DFT results

| Compound | Case | Theory | Remark | Calculated band gap (counting any defect levels) [eV] |
|---|---|---|---|---|
| P42/nmc-phase ZrO2 whose cation sites are 6.25% La and whose anion sites are 3.12% H | relaxed lattice parameters and positions (zero stress), one Zr30La2O62H2 SQS, no configurational averaging | HSE06 | not checked against measurements | 5.27 |
| polar orthorhombic (Pca21) Hf0.5Zr0.5O2 with Be on 9.38% of the cation sites and compensating vacancies on 4.69% of the O sites | stress-free, one quasi-random Zr15Hf14Be3O61 cell | r2SCAN | not checked against measurements | 4.32 |
| wurtzite GaN with Sc on 25% of the cation sites | (0001) film at -3% biaxial strain, one quasi-random Ga36Sc12N48 cell | HSE06 on r2SCAN+rVV10 geometries | this method missed its lab check | 3.90 |
| Y,Ge-codoped m-ZrO2 (P21/c), 6.25% Y and 3.12% Ge per cation site, compensating V_O on 1.56% of O sites | relaxed lattice parameters and positions (zero stress), one Zr29Y2GeO63 SQS, no configurational averaging | r2SCAN | not checked against measurements | 4.14 |